Relaxed structures from a DFT study of interstitial Ni at the Ga core of the perfect 60° dislocation in GaP (F-43m)

They can include metastable forms and reference structures, such as a clean host or a free molecule. Learned potentials proposed many of the starting structures, and made any amorphous part.

The defect in the dipole's cell (Ga288NiP288), relaxed in r2SCAN:
577
Lattice="18.2202 -18.9769 -0.8794 21.7806 18.9769 0.4988 0 0 15.4207" pbc="T T T"
P 23.792 -0.417 -0.226
P 22.089 -3.566 -0.004
Ga 17.605 -2.765 -0.017
Ga 24.296 -2.754 -0.005
Ni 30.253 -0.951 -0.014
P 20.057 -6.721 0.142
Ga 22.272 -5.931 0.121
P 15.459 -3.606 0.067
P 29.084 -3.001 0.096
P 19.868 -16.206 0.191
Ga 15.539 -15.397 0.245
Ga 22.156 -15.404 0.19
P 22.31 -13.029 0.217
Ga 24.583 -12.258 0.233
Ga 17.877 -12.241 0.244
P 17.906 -9.883 0.244
P 24.634 -9.855 0.21
Ga 20.121 -9.085 0.201
Ga 26.891 -9.026 0.247
P 26.903 -6.579 0.179
Ga 15.628 -5.953 0.201
Ga 29.166 -5.619 0.23
P 15.662 -13.046 0.303
P 10.659 -0.659 0.265
Ga 13.521 -9.123 0.359
P 13.464 -6.796 0.36
Ga 11.181 -2.929 0.383
P 11.325 -9.904 0.483
Ga 31.898 -2.618 0.495
Ga 9.105 -6.136 0.587
P 38.912 -0.415 0.634
Ga 34.724 0.466 0.632
P 6.884 -6.794 0.694
P 9.094 -3.847 0.706
Ga 4.987 -2.751 0.843
P 32.459 -0.312 0.753
P 35.101 2.791 0.807
Ga 33.113 6.761 0.928
P 5.527 -0.431 1.036
Ga 7.874 0.301 1.044
Ga 1.193 0.424 1.01
Ga 30.867 3.802 0.992
P 30.888 6.097 1.027
P 8.493 2.637 1.106
P 28.735 2.946 1.143
Ga 28.667 9.869 1.125
Ga 10.91 3.328 1.23
P 10.881 5.789 1.21
Ga 26.505 6.78 1.201
P 13.133 9.106 1.229
P 26.466 9.109 1.218
P 24.333 5.949 1.314
Ga 13.124 6.674 1.281
P 19.875 9.081 1.333
Ga 15.393 9.881 1.304
Ga 22.092 9.885 1.31
P 22.15 12.246 1.337
P 15.461 12.273 1.309
Ga 24.368 13.06 1.298
P 15.615 2.735 1.411
Ga 17.83 3.547 1.442
Ga 24.457 3.601 1.374
P 17.691 5.919 1.361
Ga 19.91 6.714 1.36
Ga 17.733 13.037 1.352
P 17.937 15.407 1.413
P 24.541 15.417 1.376
Ga 20.223 16.218 1.42
P 13.855 -0.508 1.496
Ga 29.157 0.668 1.546
P 22.306 2.756 1.459
Ga 16.002 0.375 1.592
P 20.503 -0.418 1.681
P 27.083 -0.295 1.731
Ga 22.669 0.408 1.673
P 18.741 -3.571 1.933
Ga 20.925 -2.765 1.898
P 25.527 -3.504 1.968
Ga 14.339 -2.808 1.975
Ga 27.744 -2.587 2
Ga 18.803 -15.401 2.128
Ga 21.2 -12.24 2.145
P 21.244 -9.869 2.131
Ga 23.483 -9.08 2.127
P 16.738 -6.742 2.129
P 23.442 -6.701 2.062
Ga 18.927 -5.93 2.062
Ga 25.675 -5.878 2.084
P 16.558 -16.225 2.162
P 18.96 -13.038 2.165
Ga 14.596 -12.243 2.245
P 27.999 -9.889 2.192
Ga 16.805 -9.094 2.177
P 30.267 -6.558 2.192
P 14.61 -9.904 2.272
Ga 12.368 -6.033 2.304
P 12.251 -3.714 2.289
Ga 10.224 -9.164 2.433
Ga 32.569 -5.889 2.356
P 10.199 -6.859 2.489
P 32.776 -3.51 2.458
Ga 35.108 -2.748 2.48
Ga 5.846 -5.975 2.645
P 35.613 -0.411 2.588
Ga 37.896 0.409 2.58
Ga 31.353 0.661 2.618
P 5.933 -3.636 2.745
Ga 8.143 -2.973 2.674
Ga 34.088 3.633 2.754
P 34.172 5.962 2.831
P 2.22 -0.401 2.933
P 31.883 2.941 2.865
P 8.761 -0.705 2.996
Ga 4.511 0.413 2.962
P 5.02 2.755 2.995
Ga 7.37 3.484 3.028
P 7.471 5.885 3.047
Ga 29.796 6.827 2.98
P 29.772 9.135 3.032
Ga 27.655 3.718 3.082
P 27.61 6.039 3.114
Ga 9.753 6.646 3.115
Ga 12.005 9.963 3.127
P 12.168 2.619 3.196
P 14.3 5.899 3.23
Ga 23.227 6.738 3.246
P 16.521 9.084 3.241
P 23.186 9.091 3.231
Ga 25.383 9.899 3.161
P 25.417 12.242 3.209
Ga 12.613 0.245 3.313
P 25.551 2.826 3.322
Ga 14.402 3.505 3.299
P 21.035 5.925 3.293
Ga 16.541 6.701 3.275
Ga 18.762 9.87 3.261
P 18.831 12.241 3.278
Ga 21.073 13.043 3.275
P 21.273 15.406 3.339
Ga 23.521 16.236 3.32
P 18.993 2.754 3.394
Ga 21.181 3.564 3.372
P 17.179 -0.422 3.568
P 23.83 -0.4 3.64
Ga 19.351 0.399 3.57
Ga 25.955 0.515 3.604
Ga 17.606 -2.763 3.839
P 15.459 -3.605 3.922
P 22.101 -3.558 3.854
Ga 24.311 -2.742 3.857
P 19.867 -16.208 4.048
Ga 22.154 -15.408 4.046
P 20.062 -6.718 3.997
P 26.877 -6.631 4.035
Ga 22.278 -5.925 3.975
P 29.146 -3.266 3.993
Ga 15.509 -15.415 4.098
P 22.305 -13.034 4.072
Ga 24.577 -12.268 4.089
Ga 17.87 -12.247 4.098
P 17.905 -9.886 4.099
P 24.623 -9.87 4.065
Ga 20.121 -9.084 4.056
Ga 26.876 -9.055 4.103
Ga 15.629 -5.952 4.056
Ga 29.126 -5.724 4.098
P 10.659 -0.658 4.12
P 15.653 -13.058 4.157
Ga 13.523 -9.121 4.214
P 13.465 -6.793 4.215
Ga 11.181 -2.928 4.238
P 11.328 -9.9 4.337
Ga 31.601 -2.619 4.328
Ga 9.106 -6.135 4.443
P 6.885 -6.791 4.549
P 38.919 -0.42 4.495
P 32.229 -0.304 4.543
Ga 34.553 0.431 4.509
P 9.094 -3.846 4.561
Ga 4.987 -2.753 4.699
P 35.063 2.759 4.659
Ga 30.902 3.801 4.828
Ga 33.119 6.765 4.779
P 5.526 -0.432 4.892
Ga 7.874 0.3 4.899
Ga 1.195 0.423 4.868
P 30.897 6.098 4.88
P 8.492 2.636 4.961
P 28.746 3.004 5.001
Ga 28.668 9.872 4.982
Ga 10.909 3.329 5.084
P 10.88 5.789 5.063
Ga 13.122 6.677 5.132
Ga 26.502 6.793 5.056
P 13.129 9.109 5.078
P 26.465 9.118 5.075
Ga 24.45 3.612 5.242
P 17.692 5.92 5.217
P 24.332 5.957 5.174
Ga 19.911 6.715 5.217
P 19.876 9.082 5.189
Ga 15.39 9.88 5.16
Ga 22.094 9.885 5.166
P 22.151 12.246 5.194
P 15.459 12.271 5.169
Ga 17.732 13.037 5.208
Ga 24.371 13.054 5.156
P 24.541 15.413 5.233
P 15.615 2.736 5.266
P 22.304 2.758 5.318
Ga 17.831 3.549 5.298
P 17.945 15.405 5.28
Ga 20.227 16.215 5.281
P 13.854 -0.508 5.351
Ga 16 0.376 5.448
P 20.509 -0.417 5.536
Ga 22.676 0.41 5.523
P 27.146 -0.327 5.562
P 18.744 -3.569 5.788
P 25.563 -3.501 5.82
Ga 14.338 -2.808 5.83
Ga 20.929 -2.764 5.752
Ga 29.061 0.869 5.829
P 23.443 -6.7 5.918
Ga 18.929 -5.929 5.916
Ga 25.678 -5.884 5.94
Ga 27.819 -2.641 5.866
P 16.546 -16.23 6.012
Ga 18.794 -15.404 5.98
P 18.956 -13.04 6.019
Ga 21.197 -12.241 5.999
P 21.243 -9.869 5.986
P 27.996 -9.903 6.049
Ga 16.807 -9.092 6.032
Ga 23.482 -9.082 5.982
P 16.74 -6.74 5.984
Ga 14.599 -12.24 6.099
P 14.613 -9.901 6.127
P 30.261 -6.598 6.055
P 12.25 -3.713 6.145
Ga 12.368 -6.032 6.159
Ga 32.553 -5.878 6.204
Ga 10.226 -9.162 6.287
P 10.2 -6.857 6.344
P 32.712 -3.492 6.255
Ga 35.064 -2.749 6.318
P 35.579 -0.414 6.421
Ga 37.87 0.405 6.42
Ga 5.847 -5.976 6.502
Ga 8.145 -2.973 6.529
Ga 31.355 0.684 6.528
P 5.935 -3.638 6.601
Ga 34.101 3.641 6.608
P 31.901 2.955 6.722
P 34.176 5.969 6.686
P 2.221 -0.402 6.789
Ga 4.511 0.411 6.819
Ga 29.804 6.828 6.832
P 8.762 -0.706 6.851
P 5.019 2.752 6.851
Ga 7.369 3.48 6.884
Ga 27.648 3.761 6.946
P 7.468 5.88 6.903
P 29.774 9.136 6.887
P 27.608 6.068 6.976
Ga 9.751 6.639 6.972
Ga 12.005 9.942 6.99
Ga 25.388 9.89 7.026
P 12.167 2.619 7.05
P 14.298 5.9 7.084
Ga 16.539 6.702 7.131
Ga 23.229 6.741 7.106
P 16.519 9.084 7.096
P 23.187 9.093 7.089
Ga 18.76 9.87 7.116
P 18.829 12.241 7.134
P 25.42 12.235 7.068
Ga 21.071 13.041 7.131
Ga 12.612 0.245 7.168
P 18.994 2.755 7.25
P 25.566 2.809 7.169
Ga 14.401 3.505 7.152
Ga 21.182 3.564 7.231
P 21.037 5.925 7.15
P 21.273 15.404 7.199
Ga 23.521 16.235 7.176
P 17.179 -0.421 7.421
Ga 19.352 0.399 7.423
Ga 25.97 0.483 7.448
P 23.837 -0.408 7.486
P 22.109 -3.559 7.705
Ga 17.603 -2.763 7.692
Ga 24.325 -2.75 7.706
Ga 22.277 -5.926 7.83
P 15.457 -3.605 7.776
P 19.86 -16.209 7.9
Ga 22.15 -15.409 7.9
P 22.302 -13.035 7.926
Ga 24.575 -12.271 7.943
P 24.621 -9.873 7.92
Ga 20.12 -9.085 7.911
P 20.061 -6.718 7.852
P 26.875 -6.637 7.893
Ga 15.629 -5.952 7.911
P 29.158 -3.28 7.873
Ga 15.511 -15.416 7.953
P 15.654 -13.058 8.013
Ga 17.869 -12.247 7.954
P 17.905 -9.886 7.955
Ga 26.874 -9.062 7.958
Ga 29.128 -5.743 7.955
P 10.659 -0.659 7.976
Ga 13.523 -9.121 8.069
P 13.465 -6.794 8.07
Ga 11.181 -2.929 8.094
P 11.327 -9.9 8.193
Ga 31.62 -2.635 8.179
Ga 9.105 -6.136 8.299
P 38.9 -0.418 8.34
P 6.885 -6.796 8.407
P 9.093 -3.847 8.418
P 32.27 -0.319 8.401
Ga 34.574 0.425 8.362
P 35.07 2.758 8.513
Ga 4.991 -2.753 8.553
Ga 33.119 6.765 8.634
P 5.531 -0.433 8.746
Ga 1.184 0.422 8.718
Ga 30.904 3.804 8.68
P 30.896 6.099 8.738
Ga 7.877 0.299 8.754
P 8.493 2.635 8.816
Ga 28.669 9.866 8.84
P 28.748 2.997 8.852
Ga 10.909 3.327 8.94
P 10.88 5.785 8.92
Ga 26.512 6.77 8.939
P 13.129 9.098 8.939
P 26.47 9.102 8.943
P 24.336 5.95 9.03
Ga 13.123 6.671 8.991
P 19.875 9.08 9.043
Ga 15.386 9.884 9.013
Ga 22.092 9.884 9.022
P 22.152 12.244 9.048
P 15.449 12.278 9.018
Ga 24.371 13.057 9.009
P 15.613 2.736 9.121
Ga 24.466 3.604 9.093
P 17.69 5.918 9.071
Ga 19.909 6.714 9.071
Ga 17.723 13.039 9.061
P 17.917 15.408 9.122
P 24.546 15.414 9.085
Ga 20.208 16.216 9.13
P 13.853 -0.509 9.206
P 22.314 2.756 9.172
Ga 17.828 3.547 9.152
Ga 15.999 0.375 9.302
P 20.51 -0.417 9.385
P 27.144 -0.332 9.423
Ga 22.679 0.408 9.373
P 18.74 -3.57 9.638
Ga 20.923 -2.765 9.599
P 25.558 -3.504 9.677
Ga 14.337 -2.809 9.685
Ga 27.814 -2.646 9.729
Ga 29.071 0.852 9.661
Ga 18.797 -15.404 9.836
P 21.242 -9.87 9.841
Ga 23.482 -9.083 9.838
P 16.739 -6.741 9.839
P 23.441 -6.701 9.774
Ga 18.927 -5.93 9.771
Ga 25.676 -5.886 9.796
P 16.549 -16.229 9.869
P 18.956 -13.04 9.874
Ga 21.197 -12.242 9.855
P 27.995 -9.904 9.905
Ga 16.807 -9.093 9.887
P 30.26 -6.6 9.916
Ga 14.599 -12.24 9.954
P 14.612 -9.902 9.982
Ga 12.367 -6.035 10.014
P 12.249 -3.715 10
Ga 10.224 -9.167 10.143
Ga 32.552 -5.879 10.061
P 32.704 -3.49 10.126
P 10.198 -6.862 10.2
Ga 35.061 -2.753 10.176
P 35.585 -0.418 10.279
Ga 37.877 0.406 10.278
Ga 31.362 0.69 10.349
Ga 5.846 -5.975 10.357
Ga 8.144 -2.973 10.385
P 5.934 -3.637 10.457
Ga 34.105 3.643 10.457
P 34.176 5.969 10.541
P 2.223 -0.402 10.635
P 31.906 2.954 10.573
P 8.762 -0.705 10.708
Ga 4.513 0.412 10.669
P 5.019 2.753 10.704
Ga 7.369 3.48 10.738
Ga 29.803 6.817 10.694
P 29.773 9.126 10.746
P 7.468 5.88 10.757
Ga 9.751 6.638 10.827
Ga 12.005 9.94 10.847
P 12.167 2.618 10.907
Ga 27.696 3.674 10.863
P 14.298 5.899 10.943
P 27.627 6.006 10.854
P 16.519 9.083 10.947
P 23.186 9.089 10.942
Ga 25.382 9.9 10.877
P 25.417 12.242 10.922
Ga 12.612 0.245 11.025
P 25.569 2.813 11.031
Ga 14.401 3.505 11.01
P 21.034 5.923 11.003
Ga 16.539 6.7 10.984
Ga 23.226 6.735 10.96
Ga 18.76 9.868 10.969
P 18.831 12.239 10.981
Ga 21.072 13.041 10.982
P 21.275 15.404 11.04
Ga 23.523 16.236 11.025
P 18.993 2.753 11.102
Ga 21.181 3.562 11.082
P 17.177 -0.423 11.274
P 23.828 -0.409 11.336
Ga 19.35 0.397 11.274
Ga 25.956 0.498 11.298
Ga 17.604 -2.765 11.546
Ga 24.295 -2.752 11.549
P 15.457 -3.607 11.631
P 22.089 -3.563 11.553
P 20.058 -6.721 11.707
P 26.872 -6.636 11.749
Ga 22.274 -5.929 11.685
P 29.127 -3.276 11.741
P 19.868 -16.207 11.753
Ga 15.517 -15.413 11.81
Ga 22.154 -15.408 11.754
P 22.305 -13.034 11.781
Ga 24.576 -12.269 11.798
Ga 17.871 -12.247 11.81
P 17.905 -9.887 11.81
P 24.622 -9.872 11.776
Ga 20.12 -9.086 11.767
Ga 26.874 -9.059 11.813
Ga 15.627 -5.955 11.766
Ga 29.121 -5.733 11.807
P 10.659 -0.66 11.832
P 15.655 -13.056 11.868
Ga 13.518 -9.127 11.924
P 13.462 -6.799 11.925
Ga 11.181 -2.929 11.95
P 11.321 -9.912 12.048
Ga 31.592 -2.637 12.051
Ga 9.105 -6.136 12.154
P 38.927 -0.421 12.185
P 32.251 -0.313 12.239
Ga 34.591 0.438 12.215
P 6.884 -6.794 12.26
P 9.094 -3.848 12.273
Ga 4.987 -2.751 12.409
P 35.069 2.767 12.37
Ga 30.889 3.764 12.534
Ga 33.109 6.75 12.489
P 5.526 -0.431 12.601
Ga 7.874 0.3 12.61
Ga 1.201 0.423 12.568
P 30.887 6.066 12.596
P 8.492 2.636 12.672
Ga 28.667 9.869 12.692
P 28.806 2.799 12.772
Ga 10.909 3.328 12.797
P 10.88 5.789 12.777
Ga 13.122 6.675 12.849
Ga 26.502 6.786 12.772
P 13.129 9.107 12.8
P 26.464 9.112 12.786
P 17.69 5.919 12.926
P 24.334 5.946 12.882
Ga 19.909 6.714 12.926
P 19.874 9.081 12.898
Ga 15.391 9.878 12.865
Ga 22.091 9.885 12.876
P 22.15 12.246 12.902
P 15.462 12.268 12.864
Ga 17.734 13.033 12.912
Ga 24.368 13.059 12.864
P 24.54 15.417 12.941
P 15.614 2.734 12.976
P 22.304 2.754 13.024
Ga 17.83 3.547 13.006
Ga 24.456 3.597 12.955
P 17.947 15.401 12.96
Ga 20.229 16.214 12.977
P 13.855 -0.509 13.061
P 20.502 -0.42 13.238
Ga 16.002 0.374 13.157
Ga 22.667 0.407 13.223
P 27.079 -0.326 13.266
P 18.739 -3.572 13.495
P 25.499 -3.514 13.512
Ga 14.339 -2.81 13.541
Ga 20.923 -2.767 13.457
P 23.436 -6.705 13.63
Ga 18.926 -5.931 13.626
Ga 25.668 -5.885 13.649
Ga 27.714 -2.627 13.557
P 16.56 -16.225 13.722
Ga 18.805 -15.401 13.689
P 18.96 -13.038 13.73
Ga 21.2 -12.241 13.71
P 21.242 -9.871 13.697
Ga 16.806 -9.093 13.742
Ga 23.481 -9.083 13.693
P 16.737 -6.742 13.694
Ga 14.601 -12.239 13.809
P 14.61 -9.902 13.837
P 27.999 -9.891 13.761
P 30.271 -6.563 13.77
Ga 12.367 -6.035 13.869
Ga 32.578 -5.893 13.907
P 12.251 -3.716 13.855
P 32.775 -3.514 13.939
Ga 29.053 0.653 13.867
Ga 10.223 -9.168 13.997
Ga 35.114 -2.758 14.014
P 10.199 -6.862 14.054
P 35.638 -0.422 14.106
Ga 37.913 0.408 14.118
Ga 5.846 -5.974 14.211
Ga 8.143 -2.973 14.24
P 5.933 -3.636 14.311
Ga 31.605 0.704 14.257
Ga 34.118 3.648 14.322
P 34.175 5.972 14.398
P 2.22 -0.399 14.496
Ga 4.511 0.413 14.527
P 31.903 2.981 14.452
Ga 29.795 6.819 14.541
P 8.762 -0.705 14.562
P 5.02 2.755 14.56
Ga 7.37 3.484 14.595
Ga 27.676 3.714 14.648
P 7.471 5.885 14.613
P 29.771 9.128 14.596
P 27.61 6.032 14.673
Ga 9.753 6.645 14.684
Ga 25.382 9.899 14.729
Ga 12.006 9.959 14.708
P 12.168 2.618 14.761
P 14.3 5.898 14.797
Ga 16.54 6.701 14.841
Ga 23.226 6.738 14.811
P 16.52 9.084 14.804
P 23.185 9.091 14.796
Ga 18.761 9.87 14.825
P 18.83 12.241 14.841
P 25.416 12.242 14.776
Ga 21.072 13.043 14.839
Ga 12.613 0.245 14.88
P 25.569 2.798 14.879
Ga 14.402 3.504 14.864
Ga 21.179 3.562 14.938
P 21.034 5.923 14.858
P 21.272 15.407 14.902
Ga 23.52 16.238 14.883
P 18.992 2.753 14.958
P 17.18 -0.423 15.131
Ga 19.353 0.398 15.132
Ga 25.917 0.462 15.171
